First-principles data

formula	symmetry	case	theory	remark	result
Hg2Cd3Se2Te3	Cm, #8	-	PET-MAD-S 1.6 (machine-learned potential)	-	volume 33 Å³ per atom
AgKSiF6	P312, #149	silver-site magnesium, 1 in every 6 substituted	PBEsol	-	net spin moment of the cell 1 μB
SnGa2Te(110) slab	I-42d, #122	t_film = 8.7 Å	HLE16	-	computed band gap 1.0 eV
TiMo3Se4Te4	P3m1	S substituting for Se (site 2 of 4), 1 in 12	r²SCAN	doubtful: it includes the strain energy of another functional's geometry	substitution energy -0.2 eV